[DFT (r2SCAN)] AlHfNiPd in P-6m2: energy of formation = -0.74 eV/atom
[DFT (PBEsol)] Zr2C in Pnma: energy of formation = -0.66 eV/atom
[r²SCAN+D3(BJ)] Cu2SiS2Te in Imm2 (remark: doubtful: it includes the strain energy of another functional's geometry): energy of formation = -0.42 eV/atom
[MS2] ordered RbSbTe0.5Se1.5 in P1 (remark: doubtful: it includes the strain energy of another functional's geometry): energy of formation = -0.67 eV/atom
[DFT (r2SCAN)] MoNb2O6 in P-31m, P-31m-type order, 33% pairs of dissimilar atoms: energy of formation = -2.55 eV/atom
[DFT (PBEsol)] GaMgPd in I4mm: energy of formation = -0.57 eV/atom
[DFT (PBEsol)] C3Cr2V2 in C2/m: energy of formation = -0.37 eV/atom
[DFT (PBEsol)] AgCr3Se8 in C2/m: energy of formation = -0.11 eV/atom
[hybrid DFT (HSE06)] Cu2HgS3SeSn in Cm (remark: doubtful: it includes the strain energy of another functional's geometry): energy of formation = -0.39 eV/atom
[DFT (PBEsol)] BaCdNaSb in F-43m: energy of formation = -0.53 eV/atom
[PET-MAD-S 1.6 (machine-learned potential)] Li2CuSbS4 in Pc: energy of formation = -0.78 eV/atom
[MS1] C6Ir2Mg in Cmmm (remark: doubtful: it includes the strain energy of another functional's geometry): energy of formation = 2.00 eV/atom